## Ni<sub>3</sub>Al<sub>2</sub>Si<sub>3</sub> (space group Pmmn), (012)-oriented surface, no spin
DFT-r2SCAN results
work function: 4.65 eV

## LiTa2S6 (space group P-31m), (20-21) surface
r²SCAN+D4 results
work function: 5.86 eV

## AcCuBi2 (space group I4/mmm), (101) surface
r²SCAN+rVV10 results
work function: 4.10 eV

## LuTi<sub>2</sub>N<sub>2</sub> (space group Immm), (001)-oriented surface
DFT-PBEsol results
work function: 2.46 eV

## BaMgSi (space group P4/nmm), (001)-oriented surface
DFT-PBEsol results
work function: 1.74 eV

## Fe<sub>3</sub>Ni (space group Cmmm), (113)-oriented surface
DFT-r2SCAN results
work function: 4.61 eV

## Co<sub>3</sub>Al<sub>4</sub> (space group R-3m), (0001)-oriented surface
DFT-r2SCAN results
work function: 4.59 eV

## ScCuSn (space group F-43m), (100)-oriented surface
DFT-r2SCAN results
work function: 3.77 eV

## TaMoN<sub>2</sub> (space group P6<sub>3</sub>/mmc), (10-10)-oriented surface
DFT-r2SCAN results
work function: 4.73 eV

## Na<sub>2</sub>Ni<sub>3</sub>Ge<sub>4</sub> (space group P-3m1), (0001)-oriented surface, no spin
r²SCAN+rVV10 results
work function: 2.72 eV

## YTh2N2 (space group P-3m1), (01-11) surface
DFT-r2SCAN results
work function: 2.93 eV

## PrNiB (space group P4/nmm), (001)-oriented surface, no spin
DFT-r2SCAN results
work function: 3.13 eV